amorphous SiO2 film surface with an areal OH density of 4.1/nm², reaction [C2H3O2]* + AlMe3 → Me* + [C2H3O2]AlMe2 (AlMe3 = trimethylaluminium) at a full inhibitor layer of acetic acid (bound by AcOH + OH* → C2H3O2* + H2O; 3.4 per nm²), in-plane cell area 1.45 nm², pressure of the gas 10 Pa by transition-state theory on ωB97M-V//r2SCAN+rVV10 (remark: not checked against measurements; from a constrained structure, not a true saddle; one patch of a glass that a learned potential made; the slab has a lower form; with estimated vibrations) -> common logarithm of the forward reaction rate coefficient (per second, from the adsorbed state) at 250 °C 1.6